Computed values

Formula	System	Method	Remark	Isotropic ¹³⁹La hyperfine coupling a [MHz]	Axial ¹³⁹La hyperfine coupling b (A∥ = a + 2b) [MHz]
A-type La2O3	Va_O–Va_O center, charge -2, spin 1, on the O site with 6 La at a mean 2.73 Å and the O site with 4 La at a mean 2.39 Å, about Cs symmetry, nucleus: La with 6 O at 2.38 to 2.85 Å, 3.69 Å from the atom with the most spin	PBEsol on HSE06 geometries	hardly checked against measurements for such a metal; the orbital term is left out, and may be large; the isotropic part lacks core polarization	5.31	3.80